Simulation summary

Calculations on the initial uptake of MoO2Cl2 after the inhibitor (diethylamino)trimethylsilane (100 Pa; a layer with a one-molecule gap in each cell wherever it stays) on clean (110) surface of molybdenum in comparison with amorphous SiO2 bearing 4.1 OH per square nanometer (precursor at 10 Pa) with transition-state theory on r²SCAN+rVV10 (no better than guessing on published processes) (remark: this method missed its lab check on sticking probabilities; first steps on ideal surfaces, not a film's selectivity; one patch of a glass that a learned potential made; the slab has a lower form; this approach missed its lab check on selectivity; uptake on Mo(110) may be too high) yield a log10 of the uptake rate ratio of Mo(110) to SiO2 at 250 °C of 6.3.